Simulation summary

We ran DFT (PBEsol) on Ta2NbWC2 (P3m1, #156) and found that its formation energy is -0.50 eV per atom.
When PbCdSn2Se4 (C2/m, #12) is calculated with WC (remark: doubtful: it includes the strain energy of another functional's geometry), the formation energy is -0.46 eV per atom.
When MgCd2Te3 (Pm, #6) is calculated with PBEsol+D3(BJ), the formation energy is -0.39 eV per atom.
When LuYO3 (P21/m) is calculated with DFT (PBEsol), the formation energy is -3.44 eV per atom.
When HfScB4 (P6/mmm) is calculated with DFT (r2SCAN), the formation energy is -1.01 eV per atom.
We ran TM on Ba2SrSi6 (R-3, #148) and found that its formation energy is -0.44 eV per atom.
We ran r²SCAN+SOC on V2IrC (R3m, #160) and found that its formation energy is -0.63 eV per atom.
We ran MACE-MPA-0 (machine-learned potential) on Ag2TlBiCl6 (R3, #146) and found that its formation energy is -0.91 eV per atom.